Calculations on Na2ZnSiS4 in #7 with DFT (r2SCAN) yield a volume of 22 Å³/atom. Calculations on Nb2RuPt3Si4 in #115 (at p = 15 GPa) with PET-OMat-S (machine-learned potential) yield a volume of 15 Å³/atom. Calculations on zirconium digermanide in #129 with hybrid DFT (HSE06) (remark: doubtful: it includes the strain energy of another functional's geometry) yield an energy relative to the P6222 structure of 163.3 meV/atom. With DFT (r2SCAN), we obtain for NiB4 in #166 (-1.6% (0001) biaxial strain) a strain normal to the (0001) plane of 1.052 %. With AM05, we obtain for BaSrLaTaO6 in Cm (+3% uniaxial strain along [001], other dimensions held) a calculated smallest direct gap of 3.713 eV. Calculations on U2NiZnSn2 in #187 (+1% (0001) biaxial strain) with vdW-DF-cx yield a net moment of 0.8 μB/atom. Calculations on Sr2Pd4As3Sb in #115 with DFT (PBEsol) (remark: without LO-TO splitting) yield a top optical phonon of 217 cm-1. Calculations on zirconium monophosphide in #194 with TM yield a density of states within about 0.2 eV of the Fermi level of 0.543 states/eV per atom and a mean Fermi velocity of 4.553 10⁵ m/s. With OFR2, we obtain for ZrMo2Se8 in P-3m1 a calculated smallest direct gap of 0.427 eV. With WC, we obtain for Mo3Co2Ni in #187 (constrained to the Mo3Ru2Ni lattice) a calculated band gap of 0.0 eV. Calculations on LiAuBi2Se4 in #10 with PET-OMat-S (machine-learned potential) (remark: without LO-TO splitting) yield a top optical phonon of 229 cm-1. With DFT (PBEsol), we obtain for NiCo6Ge in #187 (-0.75% (0001) biaxial strain) a net moment of 1.2 μB/atom.